Calculated properties

compound; space group; case; method; remark; result
RbBS₂ (10-10) surface; R-3c, rhombohedral; 7.6 Å slab; r2SCAN; -; ionization energy 4.79 eV
T′-La₂CuO₄; I4/mmm, tetragonal; lithium-on-copper substitution (Li_Cu), sublattice concentration 1/5; vdW-DF; doubtful: the average over energy may be far from the value at the Fermi level itself, and can even change the other way; DOS near E_F (about ±0.4 eV) 0.394 states/eV per atom
Mn₂CoAl; F-43m, cubic; tungsten-on-cobalt substitution (W_Co), dopant: W, 25%; BLYP; doubtful: the moment doesn't fit the electron count, so bands are partly filled on this k-mesh; "total spin moment per cell 24.48 μB; highest spin moment of any atom 2.949 μB"
Ca₆Sn₂O; Fm-3m, cubic; lead-on-tin substitution (Pb_Sn), sublattice concentration 1/8; HSE06; -; substitution energy E_sub 0.21 eV
VCu5; P2/m; -; r2SCAN; -; volume per atom 12.2 Å³ per atom
zinc blende GaAs; -; tantalum-on-gallium substitution (Ta_Ga), sublattice concentration 1/16; PET-OMat-S (machine-learned potential); -; substitution energy E_sub 2.22 eV
tetragonal VIr; -; -; rVV10; -; DOS near E_F (about ±0.4 eV) 1.060 states/eV per atom
Mn₅B₂Ga; I4/mcm, tetragonal; -; r2SCAN; -; volume per atom 10.8 Å³ per atom
InGa₅AlSb₇; Cm, monoclinic; neutral vacancy on the antimony sublattice (V_Sb) (site 4 of 7), relative to the pure elements, supercell of 28 atoms; LDA; doubtful: it includes the strain energy of another functional's geometry; formation energy 2.61 eV
Ba₂YS₃; C2/m, monoclinic; -; SevenNet-l3i5 (machine-learned potential); -; bulk modulus B 49 GPa
spinel CdIn₂O₄; Fd-3m, cubic; copper-on-indium substitution (Cu_In), sublattice concentration 1/8; PBEsol+DMFT; -; "long-time d-shell moment in the paramagnet (maximum over sites) 1.623 μB; highest instantaneous on-site magnetic moment of the d electrons 1.704 μB"
CaRu₂C₂ (100) surface; I4/mmm, tetragonal; 5.7 Å slab; HISS+SOC; -; work function Φ 4.39 eV
CuAl₂O₄; Fddd, orthorhombic; nickel-on-copper substitution (Ni_Cu), sublattice concentration 1/4; r2SCAN; doubtful: the cells may differ in a second way, such as a distortion that only some of them made, so their differences needn't come from the stated change; substitution energy E_sub -0.47 eV
CaAuGa (110) surface; C2/m, monoclinic; 7.8 Å slab; PBEsol; -; E_surf 1.27 J m-2
Ti₂Ni₃Cu (11-20) surface; P-3m1, trigonal; 4.1 Å slab; HSE06; -; DOS near E_F (about ±0.2 eV) 0.529 states/eV per atom
ZrMo₂Se₆; P-31c, trigonal; -; rev-vdW-DF2; -; DOS near E_F (about ±0.4 eV) 0.540 states/eV per atom